DD-PBE0 on HSE06 geometries gives a Ga-on-N antisite in wurtzite GaN (P6_3mc) (charge 0, spin 1, about C3v symmetry, nucleus: Ga with 3 N at 1.96 to 1.97 Å and 1 Ga at 2.22 Å, 2.22 Å from the atom with the most spin) a ⁶⁹Ga quadrupole coupling constant of -23.6 MHz and a net spin within the atom's Voronoi cell of 0.007 electrons.